Calculations on AgMg₂O₆I (R3) with HSE12s+SOC (remark: doubtful) yield a computed largest eigenvalue gap in the neighborhood of the Fermi level of 2.753 eV.
With DFT-r2SCAN, we obtain for chalcopyrite BeSiAs₂ a stiffness matrix element C44 of 77.86 GPa, a Hill-averaged Poisson ratio of 0.196, a longitudinal sound speed in the polycrystalline material of 6.423 km s⁻¹, an aggregate shear-wave velocity V_S of 3.950 km s⁻¹ and a Θ_D (elastic) of 486.9 K.
With PET-OMat-S (machine-learned potential), we obtain for beryllium incorporated on the magnesium sublattice in chalcopyrite magnesium silicon phosphide (on 1 of 10 sublattice sites) an energy of substitution of 0.77 eV.
Calculations on the (100) facet of MgKRbH₄ (I4mm) (4.1 Å thin film) with sX-LDA yield a computed bandgap of 3.20 eV.
Calculations on the (100) facet of NiHfGe₂ (P4/nmm) (3.8 Å thin film) with DFT-PBEsol yield an average nearest-neighbour interatomic distance of 2.422 Å, an extent of the slab's atomic coordinates along the surface normal of 2.945 Å and a shortest interatomic distance of 2.287 Å.
Calculations on copper incorporated on the cobalt sublattice in Hg2CuTi-type CoMn₂Ge (on 1 of 8 sublattice sites) with DFT-r2SCAN (remark: doubtful) yield an electronic density of states near the Fermi level (within about 0.4 eV) of 0.527 states/eV per atom, a spin polarisation of the electronic states near the Fermi level of -27.47 %, a total magnetic moment per cell of 63.71 μB and a largest local spin magnetic moment μ_spin of 3.839 μB.
With WC, we obtain for GaPt₂Ti (P6₃/mmc) a computed bandgap of 0.00 eV.
Calculations on a (010)-oriented film of Pd₅Fe (around 11 angstroms thick, outermost palladium swapped out for nickel) with DFT-HSE06 (remark: doubtful: the result may owe much to the strain of another method's geometry) yield a magnetization M of 1.12 Bohr magnetons per atom.
Calculations on a neutral tellurium-site vacancy (next to 2 Cd and 2 Zn) in Zn₃CdSTe₃ (Pmm2) (32-atom supercell) with DFT-HSE06 yield a computed largest eigenvalue gap in the neighborhood of the Fermi level of 2.020 eV and a computed HOMO-LUMO gap of 2.020 eV.
Calculations on a neutral arsenic-site vacancy (site 3 of 6) in Al₆GaAs₆Sb (Cm) (supercell size: 42 atoms, reference: pure elements) with DFT-PBEsol yield an E_form of 3.81 eV.
With DFT-PBEsol, we obtain for Ta₃O₇F (Cmmm) a computed min. direct gap of 2.914 eV.
With SOGGA, we obtain for nickel incorporated on the ruthenium sublattice in Ru₂LaBaGe₂ (P4mm) (on 1 of 8 sublattice sites) (remark: doubtful: it includes the strain energy of another functional's geometry) an energy of substitution of 0.03 eV.